Computed values

LuAsO4 (I41/amd) by r²SCAN => mean Bader charge (Lu) 2.31 e, mean Bader charge (As) 2.85 e, mean Bader charge (O) -1.29 e
Cu2NpCl6 (P21/c) by r2SCAN+U+rVV10 => mean Bader charge (Cu) 0.66 e, mean Bader charge (Np) 2.27 e, mean Bader charge (Cl) -0.60 e